Relaxed structures from a DFT study of interstitial Li at the Frank partial of interstitial type in Si (Fd-3m)

They can include metastable forms and reference structures, such as a clean host or a free molecule. Learned potentials proposed many of the starting structures, and made any amorphous part.

The defect in the dipole's cell (LiSi624, charge +3), relaxed in r2SCAN:
625
Lattice="20.0514 -20.3168 -0.0005 20.2121 20.3168 -0.0013 0 0 15.3992" pbc="T T T"
Si 25.362 -12.387 0.027
Si 18.649 -9.756 0.02
Si 14.118 -9.166 0.004
Si 20.897 -9.008 0.042
Si 14.136 -6.774 0.044
Si 25.552 6.792 0.038
Si 18.799 9.017 0.039
Si 25.578 9.184 0.002
Si 21.047 9.768 0.017
Si 14.338 12.395 0.02
Si 25.373 -10.042 0.062
Si 27.661 -9.516 0.104
Si 27.654 -7.132 0.118
Si 20.92 -6.657 0.08
Si 29.922 -6.558 0.129
Si 23.199 -5.971 0.101
Si 16.369 -5.9 0.068
Si 23.237 -3.596 0.139
Si 16.382 -3.52 0.119
Si 11.804 -2.817 0.121
Si 18.659 -2.74 0.128
Si 21.03 2.748 0.128
Si 27.85 2.862 0.07
Si 23.305 3.534 0.116
Si 16.452 3.602 0.141
Si 23.321 5.914 0.066
Si 16.495 5.978 0.101
Si 9.776 6.561 0.135
Si 18.773 6.667 0.079
Si 12.044 7.14 0.121
Si 12.037 9.524 0.103
Si 14.325 10.05 0.059
Si 29.943 -4.158 0.166
Si 25.524 -2.892 0.164
Si 18.708 -0.368 0.191
Si 20.982 0.377 0.19
Si 14.166 2.893 0.169
Si 9.763 4.161 0.181
Si 25.493 -0.472 0.278
Si 14.179 0.472 0.279
Si 11.919 -0.299 0.425
Si 27.752 0.275 0.396
Si 31.494 1.338 1.441
Si 8.312 -1.345 1.474
Si 6.024 -1.137 1.599
Si 33.759 -1.128 1.642
Si 33.764 1.137 1.604
Si 35.869 -1.957 1.731
Si 5.97 1.127 1.668
Si 3.861 1.962 1.74
Si 37.831 1.982 1.727
Si 22.1 18.347 1.732
Si 19.951 19.159 1.746
Si 19.766 -19.146 1.751
Si 17.568 -15.994 1.835
Si 6.389 -4.772 1.84
Si 8.507 -3.642 1.84
Si 31.219 3.659 1.825
Si 33.333 4.792 1.839
Si 22.137 16.006 1.834
Si 24.122 -16.053 1.874
Si 19.763 -15.199 1.856
Si 13.085 -13.199 1.867
Si 19.756 -12.868 1.9
Si 15.27 -12.23 1.888
Si 21.991 -12.139 1.923
Si 15.275 -9.873 1.927
Si 10.81 -9.575 1.891
Si 17.503 -9.017 1.948
Si 10.859 -7.195 1.889
Si 33.337 -4.738 1.893
Si 35.636 -4.257 1.866
Si 6.37 4.744 1.906
Si 28.835 7.218 1.881
Si 22.193 9.03 1.945
Si 28.887 9.597 1.89
Si 24.42 9.888 1.924
Si 17.709 12.149 1.918
Si 24.432 12.244 1.886
Si 19.944 12.879 1.896
Si 26.615 13.219 1.865
Si 13.258 13.251 1.944
Si 19.942 15.21 1.852
Si 26.444 -13.244 1.951
Si 28.74 -10.435 2.032
Si 22.009 -9.804 1.964
Si 24.286 -9.179 1.989
Si 31.002 -7.49 2.04
Si 24.304 -6.816 2.023
Si 17.519 -6.656 1.99
Si 26.586 -6.203 2.047
Si 12.98 -6.034 1.972
Si 19.78 -5.881 2.009
Si 12.97 -3.598 2.036
Si 19.81 -3.518 2.05
Si 24.452 2.747 2.049
Si 19.879 3.528 2.049
Si 26.703 3.628 2.034
Si 19.912 5.891 2.007
Si 26.713 6.065 1.968
Si 13.109 6.206 2.049
Si 22.172 6.669 1.987
Si 15.39 6.824 2.023
Si 8.7 7.499 2.045
Si 15.411 9.187 1.987
Si 17.688 9.814 1.961
Si 10.959 10.444 2.032
Si 26.614 -3.795 2.082
Si 28.899 -3.179 2.13
Si 22.098 -2.788 2.068
Si 15.229 -2.738 2.051
Si 22.117 -0.412 2.124
Si 17.571 0.42 2.124
Li 29.122 1.912 2.126
Si 17.593 2.796 2.068
Si 10.795 3.154 2.139
Si 13.075 3.799 2.085
Si 15.305 -0.343 2.177
Si 24.381 0.352 2.178
Si 28.811 -0.746 2.442
Si 10.886 0.717 2.423
Si 8.838 -0.076 3.337
Si 30.895 0.072 3.312
Si 5.047 -1.928 3.546
Si 32.563 -1.599 3.563
Si 2.892 -1.158 3.647
Si 36.839 1.168 3.648
Si 7.17 1.594 3.585
Si 34.69 1.945 3.561
Si 20.776 -18.338 3.679
Si 36.858 -1.147 3.657
Si 2.862 1.158 3.667
Si 18.944 18.348 3.677
Si 20.837 -15.996 3.776
Si 23.055 -15.255 3.802
Si 16.477 -15.225 3.767
Si 16.434 -12.904 3.81
Si 23.08 -12.941 3.846
Si 18.647 -12.096 3.828
Si 11.957 -10.23 3.817
Si 9.711 -6.545 3.804
Si 5.187 -4.219 3.756
Si 9.734 -4.153 3.789
Si 32.255 -3.882 3.814
Si 7.447 3.884 3.827
Si 29.971 4.179 3.794
Si 34.521 4.232 3.761
Si 29.987 6.571 3.794
Si 32.126 7.722 3.796
Si 27.739 10.248 3.816
Si 21.054 12.108 3.825
Si 27.788 12.613 3.795
Si 23.266 12.918 3.807
Si 16.621 12.95 3.84
Si 23.23 15.24 3.765
Si 16.65 15.265 3.795
Si 18.869 16.006 3.772
Si 25.362 -12.387 3.876
Si 25.373 -10.042 3.912
Si 18.649 -9.755 3.87
Si 14.119 -9.165 3.855
Si 20.898 -9.007 3.892
Si 14.136 -6.774 3.893
Si 20.921 -6.656 3.93
Si 16.369 -5.9 3.918
Si 23.321 5.914 3.916
Si 18.773 6.667 3.929
Si 25.552 6.791 3.892
Si 18.799 9.017 3.889
Si 25.578 9.184 3.852
Si 21.047 9.768 3.867
Si 14.325 10.05 3.91
Si 14.338 12.395 3.871
Si 27.661 -9.516 3.954
Si 27.654 -7.132 3.97
Si 29.922 -6.557 3.98
Si 23.2 -5.97 3.951
Si 29.94 -4.157 4.03
Si 23.239 -3.593 3.99
Si 16.382 -3.52 3.969
Si 25.527 -2.887 4.019
Si 11.804 -2.817 3.971
Si 18.659 -2.74 3.979
Si 18.708 -0.368 4.042
Si 20.982 0.377 4.042
Si 21.029 2.748 3.978
Si 14.166 2.893 4.019
Si 27.835 2.887 4.034
Si 23.304 3.535 3.968
Si 16.452 3.602 3.991
Si 9.763 4.161 4.031
Si 16.495 5.978 3.951
Si 9.776 6.561 3.984
Si 12.044 7.14 3.971
Si 12.037 9.524 3.954
Si 25.506 -0.465 4.128
Si 14.179 0.472 4.129
Si 11.92 -0.299 4.275
Si 27.765 0.299 4.287
Si 8.312 -1.345 5.324
Si 31.406 1.349 5.311
Si 6.025 -1.137 5.449
Si 33.692 1.144 5.447
Si 33.748 -1.119 5.5
Si 5.97 1.127 5.518
Si 19.769 -19.146 5.603
Si 35.858 -1.953 5.582
Si 3.861 1.962 5.59
Si 37.836 1.981 5.583
Si 22.1 18.347 5.582
Si 19.953 19.158 5.597
Si 24.122 -16.053 5.724
Si 17.569 -15.994 5.687
Si 19.763 -15.199 5.706
Si 13.083 -13.206 5.719
Si 19.756 -12.868 5.75
Si 15.266 -12.231 5.738
Si 10.809 -9.577 5.741
Si 10.859 -7.197 5.739
Si 6.389 -4.772 5.69
Si 33.334 -4.735 5.746
Si 35.633 -4.253 5.715
Si 8.508 -3.642 5.69
Si 31.194 3.643 5.691
Si 33.309 4.784 5.689
Si 28.839 7.21 5.736
Si 28.888 9.592 5.739
Si 24.432 12.244 5.736
Si 19.944 12.879 5.746
Si 26.615 13.218 5.715
Si 19.942 15.21 5.702
Si 22.137 16.005 5.684
Si 26.444 -13.244 5.801
Si 21.991 -12.139 5.773
Si 15.274 -9.874 5.777
Si 22.01 -9.804 5.814
Si 24.286 -9.178 5.839
Si 17.502 -9.018 5.798
Si 17.519 -6.656 5.84
Si 12.98 -6.035 5.822
Si 6.37 4.744 5.756
Si 26.708 6.068 5.825
Si 22.173 6.668 5.838
Si 22.193 9.03 5.795
Si 15.411 9.187 5.836
Si 17.688 9.814 5.811
Si 24.42 9.888 5.774
Si 17.709 12.149 5.768
Si 13.257 13.254 5.795
Si 28.74 -10.435 5.882
Si 31.001 -7.49 5.891
Si 24.306 -6.815 5.873
Si 26.587 -6.199 5.898
Si 19.78 -5.881 5.859
Si 26.622 -3.791 5.933
Si 12.97 -3.598 5.886
Si 19.811 -3.518 5.9
Si 22.098 -2.788 5.918
Si 15.229 -2.739 5.901
Si 24.443 2.747 5.906
Si 17.593 2.796 5.918
Si 19.879 3.528 5.9
Si 26.685 3.637 5.943
Si 13.075 3.799 5.934
Si 19.912 5.891 5.857
Si 13.109 6.206 5.899
Si 15.39 6.824 5.872
Si 8.7 7.499 5.894
Si 10.959 10.444 5.882
Si 28.9 -3.148 5.984
Si 22.12 -0.412 5.974
Si 15.305 -0.343 6.027
Si 17.57 0.42 5.974
Si 24.386 0.351 6.03
Si 10.795 3.154 5.989
Si 28.821 -0.708 6.28
Si 10.886 0.717 6.272
Si 8.838 -0.076 7.187
Si 30.875 0.083 7.176
Si 5.048 -1.928 7.396
Si 32.543 -1.588 7.418
Si 7.171 1.594 7.435
Si 34.667 1.938 7.393
Si 20.778 -18.338 7.53
Si 2.893 -1.158 7.497
Si 36.854 -1.146 7.506
Si 2.864 1.158 7.518
Si 36.821 1.169 7.493
Si 18.941 18.349 7.526
Si 20.837 -15.995 7.627
Si 16.47 -15.228 7.616
Si 5.187 -4.219 7.606
Si 9.734 -4.153 7.638
Si 29.966 4.166 7.637
Si 34.513 4.228 7.604
Si 32.123 7.719 7.646
Si 27.788 12.612 7.644
Si 23.23 15.24 7.615
Si 16.648 15.266 7.644
Si 18.867 16.006 7.622
Si 23.055 -15.255 7.652
Si 16.433 -12.906 7.659
Si 23.08 -12.94 7.695
Si 25.362 -12.386 7.726
Si 18.645 -12.097 7.678
Si 11.957 -10.233 7.668
Si 18.649 -9.756 7.72
Si 14.117 -9.166 7.704
Si 20.897 -9.007 7.741
Si 14.136 -6.774 7.743
Si 9.711 -6.545 7.653
Si 32.253 -3.875 7.666
Si 7.447 3.884 7.677
Si 29.989 6.557 7.651
Si 25.552 6.796 7.748
Si 18.799 9.017 7.739
Si 25.577 9.186 7.704
Si 21.047 9.768 7.717
Si 27.74 10.246 7.665
Si 21.054 12.108 7.674
Si 14.338 12.396 7.721
Si 23.266 12.918 7.656
Si 16.62 12.951 7.69
Si 25.373 -10.041 7.762
Si 27.661 -9.516 7.804
Si 27.654 -7.131 7.819
Si 20.921 -6.656 7.78
Si 29.921 -6.553 7.83
Si 23.2 -5.969 7.801
Si 16.369 -5.9 7.768
Si 23.242 -3.593 7.84
Si 16.382 -3.52 7.819
Si 11.804 -2.817 7.821
Si 18.659 -2.74 7.829
Si 21.027 2.748 7.83
Si 27.899 2.826 7.832
Si 23.3 3.534 7.824
Si 16.452 3.602 7.84
Si 23.322 5.914 7.767
Si 16.494 5.978 7.8
Si 9.776 6.561 7.834
Si 18.773 6.667 7.779
Si 12.044 7.14 7.82
Si 12.037 9.525 7.803
Si 14.325 10.051 7.759
Si 29.938 -4.152 7.875
Si 25.528 -2.885 7.867
Si 18.709 -0.368 7.892
Si 20.983 0.376 7.892
Si 14.166 2.893 7.868
Si 9.764 4.161 7.881
Si 25.517 -0.464 7.98
Si 14.179 0.472 7.979
Si 11.919 -0.299 8.125
Si 27.776 0.308 8.125
Si 8.312 -1.345 9.174
Si 31.4 1.355 9.163
Si 6.025 -1.137 9.298
Si 33.746 -1.117 9.346
Si 33.687 1.146 9.295
Si 35.855 -1.952 9.431
Si 5.972 1.127 9.367
Si 3.863 1.962 9.44
Si 37.827 1.981 9.427
Si 22.099 18.347 9.431
Si 19.951 19.159 9.445
Si 19.762 -19.146 9.45
Si 17.565 -15.995 9.535
Si 6.389 -4.772 9.54
Si 8.508 -3.643 9.54
Si 31.193 3.65 9.536
Si 33.31 4.783 9.537
Si 22.137 16.006 9.533
Si 24.123 -16.052 9.574
Si 19.761 -15.199 9.556
Si 13.084 -13.207 9.567
Si 19.755 -12.868 9.599
Si 15.266 -12.231 9.588
Si 21.99 -12.139 9.623
Si 15.275 -9.874 9.626
Si 10.809 -9.578 9.591
Si 17.502 -9.018 9.648
Si 10.859 -7.197 9.588
Si 33.333 -4.734 9.594
Si 35.632 -4.253 9.565
Si 6.37 4.745 9.605
Si 28.837 7.211 9.584
Si 22.193 9.03 9.645
Si 28.887 9.591 9.59
Si 24.419 9.89 9.624
Si 17.709 12.15 9.618
Si 24.431 12.246 9.586
Si 19.944 12.879 9.595
Si 26.615 13.218 9.565
Si 13.256 13.255 9.644
Si 19.941 15.211 9.551
Si 26.444 -13.244 9.651
Si 28.74 -10.435 9.732
Si 22.009 -9.804 9.664
Si 24.286 -9.179 9.689
Si 31 -7.489 9.739
Si 24.306 -6.815 9.722
Si 17.519 -6.656 9.689
Si 26.587 -6.199 9.747
Si 12.98 -6.035 9.671
Si 19.78 -5.881 9.708
Si 12.97 -3.599 9.736
Si 19.811 -3.518 9.749
Si 24.463 2.748 9.749
Si 19.876 3.528 9.749
Si 26.72 3.613 9.736
Si 19.912 5.891 9.707
Si 26.716 6.051 9.669
Si 13.109 6.206 9.749
Si 22.172 6.669 9.687
Si 15.39 6.824 9.722
Si 8.7 7.499 9.744
Si 15.411 9.187 9.686
Si 17.688 9.814 9.66
Si 10.959 10.445 9.731
Si 26.622 -3.792 9.781
Si 28.901 -3.147 9.832
Si 22.099 -2.788 9.767
Si 15.229 -2.739 9.75
Si 22.123 -0.412 9.823
Si 17.57 0.42 9.823
Si 17.591 2.796 9.768
Si 10.795 3.154 9.839
Si 13.075 3.799 9.784
Si 15.305 -0.343 9.877
Si 24.388 0.353 9.876
Si 28.817 -0.709 10.12
Si 10.886 0.717 10.122
Si 8.838 -0.076 11.037
Si 30.872 0.08 11.022
Si 5.048 -1.928 11.245
Si 34.668 1.939 11.238
Si 32.543 -1.587 11.265
Si 2.892 -1.158 11.345
Si 36.822 1.169 11.342
Si 7.171 1.594 11.285
Si 20.777 -18.338 11.376
Si 36.855 -1.146 11.353
Si 2.862 1.158 11.366
Si 18.942 18.349 11.375
Si 20.836 -15.995 11.475
Si 23.055 -15.255 11.502
Si 16.47 -15.228 11.465
Si 16.433 -12.906 11.509
Si 23.08 -12.94 11.545
Si 18.645 -12.097 11.528
Si 11.957 -10.233 11.517
Si 9.711 -6.545 11.503
Si 5.187 -4.219 11.455
Si 9.734 -4.153 11.488
Si 32.254 -3.875 11.515
Si 7.447 3.884 11.527
Si 29.966 4.167 11.482
Si 34.513 4.228 11.452
Si 29.989 6.558 11.498
Si 32.123 7.719 11.494
Si 27.74 10.247 11.515
Si 21.054 12.109 11.524
Si 27.788 12.612 11.495
Si 23.266 12.919 11.506
Si 16.62 12.951 11.539
Si 23.23 15.24 11.464
Si 16.648 15.266 11.493
Si 18.867 16.007 11.471
Si 25.363 -12.386 11.576
Si 25.373 -10.041 11.612
Si 18.649 -9.756 11.569
Si 14.117 -9.167 11.554
Si 20.897 -9.007 11.591
Si 14.136 -6.775 11.593
Si 20.921 -6.656 11.63
Si 16.369 -5.9 11.618
Si 23.322 5.913 11.615
Si 18.773 6.667 11.628
Si 25.553 6.793 11.585
Si 18.799 9.017 11.588
Si 25.578 9.184 11.55
Si 21.047 9.768 11.567
Si 14.325 10.051 11.609
Si 14.338 12.396 11.57
Si 27.661 -9.516 11.653
Si 27.654 -7.131 11.668
Si 29.922 -6.554 11.679
Si 23.2 -5.969 11.65
Si 29.939 -4.154 11.72
Si 23.242 -3.593 11.688
Si 16.382 -3.521 11.668
Si 25.528 -2.885 11.714
Si 11.804 -2.817 11.671
Si 18.659 -2.74 11.678
Si 18.708 -0.368 11.741
Si 20.982 0.376 11.739
Si 21.028 2.748 11.676
Si 27.898 2.825 11.66
Si 14.166 2.893 11.719
Si 23.303 3.533 11.662
Si 16.451 3.602 11.69
Si 9.764 4.161 11.731
Si 16.494 5.978 11.65
Si 9.776 6.561 11.684
Si 12.044 7.14 11.67
Si 12.037 9.524 11.653
Si 25.519 -0.464 11.826
Si 14.179 0.472 11.829
Si 11.919 -0.299 11.975
Si 27.778 0.308 11.967
Si 8.312 -1.345 13.023
Si 31.403 1.352 13.006
Si 6.024 -1.137 13.148
Si 33.69 1.145 13.14
Si 33.75 -1.119 13.191
Si 5.97 1.127 13.217
Si 19.767 -19.146 13.299
Si 35.859 -1.953 13.279
Si 3.861 1.962 13.289
Si 37.833 1.982 13.272
Si 22.1 18.347 13.28
Si 19.952 19.159 13.294
Si 24.122 -16.053 13.424
Si 17.567 -15.994 13.383
Si 19.762 -15.199 13.405
Si 13.083 -13.206 13.416
Si 19.756 -12.868 13.449
Si 15.266 -12.231 13.437
Si 10.809 -9.577 13.44
Si 10.859 -7.197 13.438
Si 6.388 -4.772 13.389
Si 33.335 -4.735 13.442
Si 35.633 -4.253 13.414
Si 8.507 -3.642 13.39
Si 31.193 3.646 13.381
Si 33.309 4.784 13.386
Si 28.839 7.212 13.431
Si 28.888 9.592 13.44
Si 24.432 12.244 13.435
Si 19.944 12.879 13.445
Si 26.614 13.219 13.414
Si 19.941 15.21 13.401
Si 22.137 16.006 13.383
Si 26.444 -13.244 13.501
Si 21.991 -12.139 13.472
Si 15.274 -9.874 13.476
Si 22.01 -9.804 13.513
Si 24.286 -9.179 13.538
Si 17.502 -9.018 13.497
Si 17.518 -6.656 13.539
Si 12.98 -6.035 13.521
Si 26.695 3.63 13.542
Si 6.37 4.744 13.455
Si 26.711 6.064 13.514
Si 22.173 6.668 13.535
Si 22.193 9.029 13.495
Si 15.411 9.187 13.536
Si 17.688 9.814 13.51
Si 24.42 9.888 13.472
Si 17.709 12.149 13.467
Si 13.257 13.254 13.494
Si 28.74 -10.435 13.582
Si 31.001 -7.49 13.588
Si 24.306 -6.815 13.572
Si 26.587 -6.199 13.596
Si 19.78 -5.882 13.558
Si 26.622 -3.792 13.628
Si 12.97 -3.598 13.586
Si 19.81 -3.519 13.599
Si 22.097 -2.789 13.615
Si 15.229 -2.739 13.6
Si 24.449 2.747 13.594
Si 17.593 2.796 13.618
Si 19.879 3.528 13.598
Si 13.074 3.799 13.634
Si 19.912 5.891 13.556
Si 13.109 6.206 13.599
Si 15.39 6.824 13.572
Si 8.7 7.498 13.594
Si 10.959 10.444 13.581
Si 28.903 -3.153 13.679
Si 22.118 -0.412 13.672
Si 15.305 -0.343 13.726
Si 17.57 0.42 13.673
Si 24.383 0.351 13.718
Si 10.795 3.154 13.689
Si 28.828 -0.712 13.961
Si 10.886 0.717 13.972
Si 8.837 -0.076 14.887
Si 30.885 0.075 14.864
Si 5.047 -1.928 15.095
Si 32.554 -1.592 15.113
Si 7.17 1.594 15.135
Si 34.681 1.942 15.077
Si 20.776 -18.338 15.227
Si 2.891 -1.158 15.196
Si 36.858 -1.146 15.202
Si 2.862 1.158 15.216
Si 36.833 1.169 15.189
Si 18.944 18.348 15.224
Si 20.837 -15.996 15.325
Si 16.475 -15.227 15.315
Si 5.187 -4.219 15.305
Si 9.733 -4.153 15.338
Si 29.967 4.17 15.326
Si 34.518 4.23 15.297
Si 29.987 6.564 15.35
Si 32.124 7.72 15.343
Si 27.787 12.614 15.344
Si 23.23 15.24 15.314
Si 16.649 15.265 15.342
Si 18.868 16.006 15.321
Si 23.055 -15.255 15.351
Si 16.434 -12.905 15.358
Si 23.08 -12.941 15.395
Si 18.646 -12.097 15.377
Si 11.957 -10.231 15.367
Si 9.711 -6.545 15.353
Si 32.258 -3.878 15.365
Si 7.447 3.884 15.377
Si 27.739 10.249 15.364
Si 21.054 12.108 15.374
Si 23.266 12.918 15.356
Si 16.621 12.95 15.389
